{"formula": "tetragonal InCrFCl2", "sg": "P4/mmm, No. 123", "case": "up-up-down spin configuration", "xc": "DFT-PBEsol", "average nearest-neighbour interatomic distance [Å]": 2.436}
{"formula": "monoclinic ordered Al0.5Ga0.5NbO4", "sg": "Cm, No. 8", "case": "uniaxial ε_[001] = +1%, ε⊥ = 0", "xc": "DFT-r2SCAN", "average nearest-neighbour interatomic distance [Å]": 1.878, "minimum distance from O to its nearest neighbors [Å]": 1.797, "longest O–neighbour distance in the first coordination sphere [Å]": 2.209}
{"formula": "hexagonal YCo", "sg": "P63/mmc, No. 194", "case": "lattice parameters set to YRu values", "xc": "DFT-r2SCAN", "average nearest-neighbour interatomic distance [Å]": 2.681, "mean distance d_avg of the 2 nearest atoms from the Co site [Å]": 2.392}
{"formula": "tetragonal Ti4MoPt3", "sg": "P4/mmm, No. 123", "case": "lattice parameters set to Ti4MoCo3 values", "xc": "DFT-r2SCAN", "average nearest-neighbour interatomic distance [Å]": 2.593, "mean distance d_avg of the 14 nearest atoms from the Pt site [Å]": 2.786}
{"formula": "tetragonal TiMoCo3Pt3", "sg": "P-4m2, No. 115", "case": "lattice parameters set to TiMoCo3Al3 values", "xc": "DFT-PBEsol", "average nearest-neighbour interatomic distance [Å]": 2.515, "mean distance d_avg of the 12 nearest atoms from the Pt site [Å]": 2.636}
{"formula": "HfTiCSi", "sg": "Pm", "case": "+3% biaxial strain in the (100) plane, other dimensions held", "xc": "DFT-r2SCAN", "average nearest-neighbour interatomic distance [Å]": 2.260, "minimum distance from Ti to its nearest neighbors [Å]": 2.183, "longest Ti–neighbour distance in the first coordination sphere [Å]": 2.424}
{"formula": "monoclinic HfNb3Si2Ge2", "sg": "Pm, No. 6", "case": "shear strain of +2.4% between the [001] and [010] directions", "xc": "DFT-r2SCAN", "average nearest-neighbour interatomic distance [Å]": 2.538, "minimum distance from Hf to its nearest neighbors [Å]": 2.634, "longest Hf–neighbour distance in the first coordination sphere [Å]": 2.773}
{"formula": "trigonal TiNbNi2Zn2", "sg": "P-3m1, No. 164", "case": "(0001) in-plane biaxial strain of +1.5%, no out-of-plane cell relaxation", "xc": "DFT-r2SCAN", "average nearest-neighbour interatomic distance [Å]": 2.518, "minimum distance from Zn to its nearest neighbors [Å]": 2.494, "longest Zn–neighbour distance in the first coordination sphere [Å]": 2.823}
{"formula": "monoclinic CrTa2Se4", "sg": "C2/m, No. 12", "case": "lattice parameters set to HfTa2Se4 values", "xc": "DFT-PBEsol", "average nearest-neighbour interatomic distance [Å]": 2.606, "mean distance d_avg of the 6 nearest atoms from the Cr site [Å]": 2.641}
{"formula": "orthorhombic W2Si3C5", "sg": "Imm2, No. 44", "case": "uniaxial ε_[010] = +3%, ε⊥ = 0", "xc": "DFT-r2SCAN", "average nearest-neighbour interatomic distance [Å]": 1.939, "minimum distance from C to its nearest neighbors [Å]": 1.913, "longest C–neighbour distance in the first coordination sphere [Å]": 2.223}
{"formula": "tetragonal RuCo8", "sg": "I4/mmm, No. 139", "case": "lattice parameters set to RuIr8 values", "xc": "DFT-r2SCAN", "average nearest-neighbour interatomic distance [Å]": 2.682, "mean distance d_avg of the 12 nearest atoms from the Co site [Å]": 2.716}
{"formula": "monoclinic Nb2TaV2Al", "sg": "C2/m, No. 12", "case": "shear strain of +3% between the [001] and [010] directions", "xc": "DFT-r2SCAN", "average nearest-neighbour interatomic distance [Å]": 2.647, "minimum distance from Ta to its nearest neighbors [Å]": 2.517, "longest Ta–neighbour distance in the first coordination sphere [Å]": 3.079}
{"formula": "FeN", "sg": "F-43m", "case": "on the lattice of ZnN", "xc": "DFT-PBEsol", "average nearest-neighbour interatomic distance [Å]": 1.957, "mean distance d_avg of the 4 nearest atoms from the Fe site [Å]": 1.957}
{"formula": "BaAgPSe4", "sg": "I-4", "case": "on the lattice of BaAgPS4", "xc": "DFT-HSE06", "average nearest-neighbour interatomic distance [Å]": 2.385, "mean first-shell distance at the Se site [Å]": 2.204}
{"formula": "CdZn5Se4Te2", "sg": "P31m", "case": "on the lattice of MgZn5Se4Te2", "xc": "DFT-HSE06", "average nearest-neighbour interatomic distance [Å]": 2.504, "mean distance d_avg of the 4 nearest atoms from the Cd site [Å]": 2.664}
{"formula": "In6WO12", "sg": "R-3", "case": "+2.4% biaxial strain in the (10-10) plane, other dimensions held", "xc": "DFT-HSE06", "average nearest-neighbour interatomic distance [Å]": 2.038, "minimum distance from In to its nearest neighbors [Å]": 2.089, "longest In–neighbour distance in the first coordination sphere [Å]": 2.338}
{"formula": "Y6AsP4Bi", "sg": "C2/m", "case": "+1.6% uniaxial strain along [001], other dimensions held", "xc": "DFT-r2SCAN", "average nearest-neighbour interatomic distance [Å]": 2.843, "minimum distance from Y to its nearest neighbors [Å]": 2.800, "longest Y–neighbour distance in the first coordination sphere [Å]": 3.049}
{"formula": "monoclinic PtZrSe3Te", "sg": "Pm, No. 6", "case": "uniaxial ε_[001] = +1.5%, ε⊥ = 0", "xc": "r²SCAN+rVV10", "average nearest-neighbour interatomic distance [Å]": 2.589, "minimum distance from Pt to its nearest neighbors [Å]": 2.532, "longest Pt–neighbour distance in the first coordination sphere [Å]": 2.707}
{"formula": "cubic Rb4MoS4", "sg": "P-43m, No. 215", "case": "shear strain of +2.4% between the [110] and [001] directions", "xc": "DFT-r2SCAN", "average nearest-neighbour interatomic distance [Å]": 2.782, "minimum distance from Mo to its nearest neighbors [Å]": 2.317, "longest Mo–neighbour distance in the first coordination sphere [Å]": 2.318}
{"formula": "tetragonal K2TeI6", "sg": "I4/m, No. 87", "case": "lattice parameters set to K2TeAt6 values", "xc": "DFT-HSE06", "average nearest-neighbour interatomic distance [Å]": 3.137, "mean first-shell distance at the I site [Å]": 2.942}
{"formula": "SnMo3S7Te", "sg": "P3m1", "case": "+1.5% shear strain between [1-100] and [0001]", "xc": "r²SCAN+D3(BJ)", "average nearest-neighbour interatomic distance [Å]": 2.466, "minimum distance from S to its nearest neighbors [Å]": 2.415, "longest S–neighbour distance in the first coordination sphere [Å]": 2.574}
{"formula": "trigonal LaRh2O6", "sg": "P-31m, No. 162", "case": "(10-10) in-plane biaxial strain of +2.4%, no out-of-plane cell relaxation", "xc": "DFT-r2SCAN", "average nearest-neighbour interatomic distance [Å]": 2.036, "minimum distance from La to its nearest neighbors [Å]": 2.478, "longest La–neighbour distance in the first coordination sphere [Å]": 2.497}
{"formula": "rhombohedral ordered Zr6Al0.5Ga0.5O", "sg": "R-3, No. 148", "case": "(0001) in-plane biaxial strain of +1.5%, no out-of-plane cell relaxation", "xc": "DFT-r2SCAN", "average nearest-neighbour interatomic distance [Å]": 2.392, "minimum distance from O to its nearest neighbors [Å]": 2.288, "longest O–neighbour distance in the first coordination sphere [Å]": 2.292}
{"formula": "tetragonal La2MnRu3As4", "sg": "P-4m2, No. 115", "case": "lattice parameters set to La2MnCo3As4 values", "xc": "DFT-r2SCAN", "average nearest-neighbour interatomic distance [Å]": 2.585, "mean first-shell distance at the Ru site [Å]": 2.439}